GGA-PBEsol gives a 2-atom Zn cluster on bare β-Si3N4(0001) (lowest form found, unreacted with the surface) (remark: the same calculation in r2SCAN+rVV10 missed its lab check; the intact adatom is only metastable; the surface is metastable, as it has a lower form; the flat form isn't level) an island binding energy per atom with respect to well-separated adatoms (> 0 if bound) of -0.07 eV and an E_(N−1) + E1 − EN (adsorbed clusters and isolated adatom) of -0.13 eV.